DFT results

1. rhombohedral AlBiO$_{3}$ (space group R3c, rhombohedral), (11-20) surface plane, 5.4 Å thick: DFT (PBEsol) EA 2.10 eV
2. rhombohedral ZrHf$_{3}$C$_{3}$N (space group R3m, rhombohedral), $\mathrm{Cl_{C}}$ center (site 3 of 3), 1 of 12 replaced: DFT (PBEsol) unit-cell edge length a 3.278 Å, c 32.01 Å, average nearest-neighbor distance at the 6-coordinate dopant site 2.482 Å, change in average atomic volume 2.213 %
3. monoclinic Na$_{4}$PdPtAs$_{4}$ (sodium palladium platinum arsenide) (space group C2/m, monoclinic): PET-OMat-S (machine-learned potential) cell volume per atom 23.0 Å³/atom
4. cubic Ni (space group Fm-3m, cubic), (111) surface plane, 5.9 Å thick: DFT (PBE) computed electronic band gap 0.00 eV [expt.: bulk Ni (Fm-3m): band gap 0 eV (a metal, no gap)]